Calculated properties

Within PBE+D3(BJ), TiSSe [P$\bar{3}$m1] (in the unit cell of HfSSe) is found to have an average nearest-neighbor distance of 2.537 Å and an average distance from the Ti site to its 6 nearest neighbors of 2.537 Å. CoRh [R$\bar{3}$m] (uniaxial strain ∥ [11$\bar{2}$0]: +2%, transverse dimensions constant) was studied in DFT (PBE), where its average nearest-neighbor distance equals 2.616 Å, its minimum distance from Rh to its nearest neighbors equals 2.616 Å and its maximum first-shell bond length around rhodium equals 2.701 Å. Within DFT (PBEsol), a sheet of NiCl2 is found to have an average nearest-neighbor distance of 2.356 Å, a thickness d from the bottommost to the topmost atom of 2.574 Å, a length of lattice vector a of 3.417 Å and an average distance from the Ni site to its 6 nearest neighbors of 2.356 Å. Within DFT (PBEsol), 413 MAX phase AlTi$_4$N$_3$ (+1.6% biaxial strain in (0001), no Poisson relaxation) is found to have an average nearest-neighbor distance of 2.185 Å, a minimum distance from Ti to its nearest neighbors of 2.067 Å and a maximum first-shell bond length around titanium of 2.137 Å. HgSe [P3121] (on the lattice of HgS) was studied in DFT (PBEsol), where its average nearest-neighbor distance equals 2.737 Å and its average distance from the Se site to its 6 nearest neighbors equals 2.737 Å. Within DFT (PBEsol), a 2D slab of Bi$_3$SbTe$_6$ (strained -2.4% along both in-plane axes) is found to have an average nearest-neighbor distance of 3.018 Å, a thickness d from the bottommost to the topmost atom of 7.677 Å, a minimum distance from Sb to its nearest neighbors of 2.926 Å and a maximum first-shell bond length around antimony of 3.175 Å. Within DFT (PBEsol), a 2D slab of Bi$_5$SbTe$_9$ (strained -1% along both in-plane axes) is found to have an average nearest-neighbor distance of 3.047 Å, a thickness d from the bottommost to the topmost atom of 7.612 Å, a minimum distance from Sb to its nearest neighbors of 2.949 Å and a maximum first-shell bond length around antimony of 3.174 Å. cubic ZrBaO$_3$ (uniaxial strain ∥ [111]: +2.4%, transverse dimensions constant) was studied in DFT (LDA), where its average nearest-neighbor distance equals 2.266 Å, its minimum distance from Ba to its nearest neighbors equals 2.942 Å and its maximum first-shell bond length around barium equals 2.989 Å. Within DFT (PBEsol), trigonal kalsilite (AlKSiO$_4$) (-3% biaxial strain in (0001), no Poisson relaxation) is found to have an average nearest-neighbor distance of 1.813 Å, a minimum distance from Al to its nearest neighbors of 1.734 Å and a maximum first-shell bond length around aluminum of 1.741 Å. Within DFT (PBEsol), Zr$_2$SrPbO$_6$ [R3m] (in the unit cell of PbCaZr$_2$O$_6$) is found to have an average nearest-neighbor distance of 2.129 Å and an average distance from the Sr site to its 3 nearest neighbors of 2.603 Å. Within DFT (PBE), BaCsBr$_3$ [Pnma] (in the unit cell of CsSrBr$_3$) is found to have an average nearest-neighbor distance of 3.223 Å and an average distance from the Ba site to its 6 nearest neighbors of 3.157 Å. Within DFT (PBEsol), Ni$_2$Co$_2$GeSi$_3$ [Pm] (in the unit cell of Ir$_2$Ni$_2$GeSi$_3$) is found to have an average nearest-neighbor distance of 2.346 Å and an average distance from the Co site to its 10 nearest neighbors of 2.569 Å. Within rev-vdW-DF2, GeAs$_2$S$_2$Te$_2$ [R$\bar{3}$m] (in the unit cell of GeSb$_2$S$_2$Te$_2$) is found to have an average nearest-neighbor distance of 2.814 Å and an average distance from the As site to its 3 nearest neighbors of 2.834 Å. LaYAl2O6 [Imm2] (+1.8% shear strain between [001] and [100]) was studied in DFT (PBEsol), where its average nearest-neighbor distance equals 1.981 Å, its minimum distance from La to its nearest neighbors equals 2.343 Å and its maximum first-shell bond length around lanthanum equals 2.979 Å. Within DFT (PBE), Mo$_3$HfN$_4$ [P2/m] (-3% biaxial strain in (001), no Poisson relaxation) is found to have an average nearest-neighbor distance of 2.155 Å, a minimum distance from Mo to its nearest neighbors of 2.134 Å and a maximum first-shell bond length around molybdenum of 2.187 Å. InCuAl2O4 [P-6m2] (on the lattice of InCuGa2O4) was studied in DFT (PBE), where its average nearest-neighbor distance equals 2.011 Å and its average distance from the Al site to its 6 nearest neighbors equals 1.996 Å. Within DFT (LDA), Li2NbTaO6 [R3] (on the lattice of Li2NbBiO6) is found to have an average nearest-neighbor distance of 1.965 Å and an average distance from the Ta site to its 6 nearest neighbors of 2.004 Å. Within DFT (PBEsol), Fe2Co2PdNi3 [Pmm2] (+4.5% shear strain between [100] and [010]) is found to have an average nearest-neighbor distance of 2.452 Å, a minimum distance from Fe to its nearest neighbors of 2.435 Å and a maximum first-shell bond length around iron of 2.579 Å. Ge3Si [R-3m] (+1.5% shear strain between [11-20] and [1-100]) was studied in DFT (PBE), where its average nearest-neighbor distance equals 2.431 Å, its minimum distance from Ge to its nearest neighbors equals 2.439 Å and its maximum first-shell bond length around germanium equals 2.492 Å. Pd2GeSi [Pmc21] (+2.25% shear strain between [001] and [010]) was studied in DFT (PBE), where its average nearest-neighbor distance equals 2.478 Å, its minimum distance from Ge to its nearest neighbors equals 2.498 Å and its maximum first-shell bond length around germanium equals 2.903 Å. Within PBE+D3(BJ), Sn$_4$S$_5$Se$_3$ [P3m1] (in the unit cell of Mo$_4$S$_5$Se$_3$) is found to have an average nearest-neighbor distance of 2.624 Å and an average distance from the Sn site to its 6 nearest neighbors of 2.639 Å. Within DFT (PBEsol), PtNiGe2 [Pmn21] (+1.8% shear strain between [010] and [001]) is found to have an average nearest-neighbor distance of 2.418 Å, a minimum distance from Pt to its nearest neighbors of 2.398 Å and a maximum first-shell bond length around platinum of 2.903 Å. VWSe$_4$ [P$\bar{6}$m2] (uniaxial strain ∥ [1$\bar{1}$00]: -2.25%, transverse dimensions constant) was studied in PBE+D3(BJ), where its average nearest-neighbor distance equals 2.490 Å, its minimum distance from Se to its nearest neighbors equals 2.460 Å and its maximum first-shell bond length around selenium equals 2.534 Å. Ni$_2$GeSi [Pmc2$_1$] (-1.5% biaxial strain in (100), no Poisson relaxation) was studied in DFT (PBE), where its average nearest-neighbor distance equals 2.301 Å, its minimum distance from Si to its nearest neighbors equals 2.275 Å and its maximum first-shell bond length around silicon equals 2.754 Å. Within DFT (PBEsol), HfTa3 [Cmmm] (+3% uniaxial strain along [001], other dimensions held) is found to have an average nearest-neighbor distance of 2.857 Å, a minimum distance from Ta to its nearest neighbors of 2.848 Å and a maximum first-shell bond length around tantalum of 3.481 Å. ReMoW$_2$S$_8$ [P3m1] (uniaxial strain ∥ [11$\bar{2}$0]: +2.4%, transverse dimensions constant) was studied in PBE+D3(BJ), where its average nearest-neighbor distance equals 2.398 Å, its minimum distance from W to its nearest neighbors equals 2.405 Å and its maximum first-shell bond length around tungsten equals 2.421 Å. Within DFT (PBEsol), PtCu3 [C2/m] (+6.75% shear strain between [100] and [010]) is found to have an average nearest-neighbor distance of 2.480 Å, a minimum distance from Pt to its nearest neighbors of 2.537 Å and a maximum first-shell bond length around platinum of 2.721 Å. Si$_3$C$_2$Ge [I$\bar{4}$m2] (-4.5% biaxial strain in (001), no Poisson relaxation) was studied in DFT (PBEsol), where its average nearest-neighbor distance equals 1.923 Å, its minimum distance from Si to its nearest neighbors equals 1.847 Å and its maximum first-shell bond length around silicon equals 1.869 Å. ZnMoS [Pnma] (on the lattice of ZnBiS) was studied in DFT (r2SCAN), where its average nearest-neighbor distance equals 2.380 Å and its average distance from the Mo site to its 4 nearest neighbors equals 2.433 Å. 18R-ZnS (uniaxial strain ∥ [0001]: +1%, transverse dimensions constant) was studied in DFT (PBEsol), where its average nearest-neighbor distance equals 2.327 Å, its minimum distance from Zn to its nearest neighbors equals 2.326 Å and its maximum first-shell bond length around zinc equals 2.337 Å. PtW$_2$ [Fm$\bar{3}$m] (in the unit cell of W$_2$Ni) was studied in DFT (r2SCAN), where its average nearest-neighbor distance equals 2.486 Å and its average distance from the Pt site to its 8 nearest neighbors equals 2.486 Å. HfBa$_2$O$_4$ [I4/mmm] (uniaxial strain ∥ [001]: -3%, transverse dimensions constant) was studied in DFT (PBEsol), where its average nearest-neighbor distance equals 2.203 Å, its minimum distance from O to its nearest neighbors equals 2.062 Å and its maximum first-shell bond length around oxygen equals 2.072 Å.